InGaZnO4 in the amorphous phase, O atom (bonded to 1 In, 1 Ga and 2 Zn; 2.96 Å from the defect) at interstitial H (charge +1; as a hydroxyl; nearest metals Zn at 2.4 Å, Zn at 2.5 Å, Zn at 2.5 Å, In at 2.7 Å and Ga at 2.9 Å) / HSE06 on r²SCAN geometries (remark: such values missed their lab check; a learned potential made the glass) / ¹⁷O quadrupole coupling constant (C_Q) 3.28 MHz